First-principles data

La3AlS6 [Cmc21], at 600 K
functional: r²SCAN+rVV10
κ<sub>L</sub> along a in a single 100 nm grain: 1.2 W m-1 K-1
κ<sub>L</sub> along b in a single 100 nm grain: 1.1 W m-1 K-1
lattice thermal conductivity κ<sub>L</sub> of an individual 100 nm crystallite along the c axis: 1.4 W m-1 K-1

Cr2S3 [P21/m], at 600 K
functional: DFT (r2SCAN)
κ<sub>L</sub> along a in a single 100 nm grain: 2.6 W m-1 K-1
κ<sub>L</sub> along b in a single 100 nm grain: 7.3 W m-1 K-1
lattice thermal conductivity κ<sub>L</sub> of an individual 100 nm crystallite along the c axis: 2.7 W m-1 K-1

BaMg<sub>2</sub>(AsO<sub>4</sub>)<sub>2</sub> [#148], 600 K
functional: DFT (r2SCAN)
κ<sub>L</sub> along a in a single 100 nm grain: 2.1 W m-1 K-1
κ<sub>L</sub> along b in a single 100 nm grain: 2.1 W m-1 K-1
lattice thermal conductivity κ<sub>L</sub> of an individual 100 nm crystallite along the c axis: 0.92 W m-1 K-1

Zn<sub>2</sub>InCr<sub>3</sub>S<sub>8</sub> [#166], 600 K
functional: DFT (r2SCAN)
κ<sub>L</sub> along a in a single 100 nm grain: 3.1 W m-1 K-1
κ<sub>L</sub> along b in a single 100 nm grain: 3.1 W m-1 K-1
lattice thermal conductivity κ<sub>L</sub> of an individual 100 nm crystallite along the c axis: 2.6 W m-1 K-1

Ag<sub>3</sub>Ga<sub>2</sub>AlSe<sub>6</sub> [#82], 300 K
functional: DFT (r2SCAN)
κ<sub>L</sub> along a in a single 100 nm grain: 0.62 W m-1 K-1
κ<sub>L</sub> along b in a single 100 nm grain: 0.62 W m-1 K-1
lattice thermal conductivity κ<sub>L</sub> of an individual 100 nm crystallite along the c axis: 0.51 W m-1 K-1

Al<sub>3</sub>O<sub>3</sub>N [#62], 300 K
functional: DFT (r2SCAN)
κ<sub>L</sub> along a in a single 100 nm grain: 20 W m-1 K-1
κ<sub>L</sub> along b in a single 100 nm grain: 19 W m-1 K-1
lattice thermal conductivity κ<sub>L</sub> of an individual 100 nm crystallite along the c axis: 18 W m-1 K-1

Sr<sub>2</sub>CoInO<sub>5</sub> [#36], 300 K
functional: r²SCAN+U
κ<sub>L</sub> along a in a single 100 nm grain: 3.8 W m-1 K-1
κ<sub>L</sub> along b in a single 100 nm grain: 1.7 W m-1 K-1
lattice thermal conductivity κ<sub>L</sub> of an individual 100 nm crystallite along the c axis: 1.7 W m-1 K-1

ZnIn2GeN4 [I-42m], at 300 K
functional: DFT (r2SCAN)
κ<sub>L</sub> along a in a single 100 nm grain: 15 W m-1 K-1
κ<sub>L</sub> along b in a single 100 nm grain: 15 W m-1 K-1
lattice thermal conductivity κ<sub>L</sub> of an individual 100 nm crystallite along the c axis: 12 W m-1 K-1

BaGeOF<sub>4</sub> [#57], 300 K
functional: DFT (r2SCAN)
κ<sub>L</sub> along a in a single 100 nm grain: 1.1 W m-1 K-1
κ<sub>L</sub> along b in a single 100 nm grain: 1.6 W m-1 K-1
lattice thermal conductivity κ<sub>L</sub> of an individual 100 nm crystallite along the c axis: 3.3 W m-1 K-1

Mn<sub>2</sub>GeSe<sub>4</sub> [#121], 600 K
functional: r²SCAN+rVV10
κ<sub>L</sub> along a in a single 100 nm grain: 1.0 W m-1 K-1
κ<sub>L</sub> along b in a single 100 nm grain: 1.0 W m-1 K-1
lattice thermal conductivity κ<sub>L</sub> of an individual 100 nm crystallite along the c axis: 1.8 W m-1 K-1

SrFe<sub>2</sub>(SO<sub>3</sub>)<sub>4</sub> [#10], 600 K
functional: r²SCAN+U
κ<sub>L</sub> along a in a single 100 nm grain: 1.3 W m-1 K-1
κ<sub>L</sub> along b in a single 100 nm grain: 2.2 W m-1 K-1
lattice thermal conductivity κ<sub>L</sub> of an individual 100 nm crystallite along the c axis: 1.2 W m-1 K-1

SrWN<sub>3</sub> [#12], 300 K
functional: DFT (r2SCAN)
κ<sub>L</sub> along a in a single 100 nm grain: 3.4 W m-1 K-1
κ<sub>L</sub> along b in a single 100 nm grain: 7.5 W m-1 K-1
lattice thermal conductivity κ<sub>L</sub> of an individual 100 nm crystallite along the c axis: 4.7 W m-1 K-1

In<sub>4</sub>Sn<sub>3</sub>O<sub>12</sub> [#1], 600 K
functional: DFT (r2SCAN)
κ<sub>L</sub> along a in a single 100 nm grain: 1.8 W m-1 K-1
κ<sub>L</sub> along b in a single 100 nm grain: 1.7 W m-1 K-1
lattice thermal conductivity κ<sub>L</sub> of an individual 100 nm crystallite along the c axis: 1.7 W m-1 K-1

MnSc<sub>2</sub>VO<sub>6</sub> [#1], 600 K
functional: r²SCAN+U
κ<sub>L</sub> along a in a single 100 nm grain: 3.3 W m-1 K-1
κ<sub>L</sub> along b in a single 100 nm grain: 3.1 W m-1 K-1
lattice thermal conductivity κ<sub>L</sub> of an individual 100 nm crystallite along the c axis: 3.0 W m-1 K-1

Fe<sub>3</sub>VSe<sub>4</sub> [#81], 300 K
functional: DFT (r2SCAN)
κ<sub>L</sub> along a in a single 100 nm grain: 2.9 W m-1 K-1
κ<sub>L</sub> along b in a single 100 nm grain: 2.9 W m-1 K-1
lattice thermal conductivity κ<sub>L</sub> of an individual 100 nm crystallite along the c axis: 3.2 W m-1 K-1

RbYbO<sub>2</sub> [#166], 600 K
functional: DFT (r2SCAN)
κ<sub>L</sub> along a in a single 100 nm grain: 4.2 W m-1 K-1
κ<sub>L</sub> along b in a single 100 nm grain: 4.2 W m-1 K-1
lattice thermal conductivity κ<sub>L</sub> of an individual 100 nm crystallite along the c axis: 2.0 W m-1 K-1

Ca<sub>2</sub>BiScO<sub>6</sub> [#14], 300 K
functional: DFT (r2SCAN)
κ<sub>L</sub> along a in a single 100 nm grain: 2.9 W m-1 K-1
κ<sub>L</sub> along b in a single 100 nm grain: 2.8 W m-1 K-1
lattice thermal conductivity κ<sub>L</sub> of an individual 100 nm crystallite along the c axis: 3.0 W m-1 K-1

BiAlIrO<sub>6</sub> [#163], 300 K
functional: DFT (r2SCAN)
κ<sub>L</sub> along a in a single 100 nm grain: 3.7 W m-1 K-1
κ<sub>L</sub> along b in a single 100 nm grain: 3.7 W m-1 K-1
lattice thermal conductivity κ<sub>L</sub> of an individual 100 nm crystallite along the c axis: 3.1 W m-1 K-1

Ba<sub>2</sub>FeSbS<sub>5</sub> [#62], 600 K
functional: r²SCAN+rVV10
κ<sub>L</sub> along a in a single 100 nm grain: 0.69 W m-1 K-1
κ<sub>L</sub> along b in a single 100 nm grain: 0.75 W m-1 K-1
lattice thermal conductivity κ<sub>L</sub> of an individual 100 nm crystallite along the c axis: 0.68 W m-1 K-1

Ba<sub>3</sub>Hf<sub>2</sub>VO<sub>9</sub> [#12], 300 K
functional: r²SCAN+U
κ<sub>L</sub> along a in a single 100 nm grain: 4.2 W m-1 K-1
κ<sub>L</sub> along b in a single 100 nm grain: 3.9 W m-1 K-1
lattice thermal conductivity κ<sub>L</sub> of an individual 100 nm crystallite along the c axis: 4.0 W m-1 K-1

BaAl(BO3)F2 [P-62c], at 300 K
functional: DFT (r2SCAN)
κ<sub>L</sub> along a in a single 100 nm grain: 2.7 W m-1 K-1
κ<sub>L</sub> along b in a single 100 nm grain: 2.7 W m-1 K-1
lattice thermal conductivity κ<sub>L</sub> of an individual 100 nm crystallite along the c axis: 2.0 W m-1 K-1

CaSc<sub>2</sub>O<sub>4</sub> [#62], 300 K
functional: DFT (r2SCAN)
κ<sub>L</sub> along a in a single 100 nm grain: 3.5 W m-1 K-1
κ<sub>L</sub> along b in a single 100 nm grain: 9.1 W m-1 K-1
lattice thermal conductivity κ<sub>L</sub> of an individual 100 nm crystallite along the c axis: 3.6 W m-1 K-1

Cs<sub>2</sub>MnSe<sub>2</sub> [#72], 300 K
functional: r²SCAN+rVV10
κ<sub>L</sub> along a in a single 100 nm grain: 0.54 W m-1 K-1
κ<sub>L</sub> along b in a single 100 nm grain: 0.35 W m-1 K-1
lattice thermal conductivity κ<sub>L</sub> of an individual 100 nm crystallite along the c axis: 1.2 W m-1 K-1

Cs<sub>6</sub>InAs<sub>3</sub> [#11], 300 K
functional: r²SCAN+rVV10
κ<sub>L</sub> along a in a single 100 nm grain: 0.31 W m-1 K-1
κ<sub>L</sub> along b in a single 100 nm grain: 0.37 W m-1 K-1
lattice thermal conductivity κ<sub>L</sub> of an individual 100 nm crystallite along the c axis: 0.31 W m-1 K-1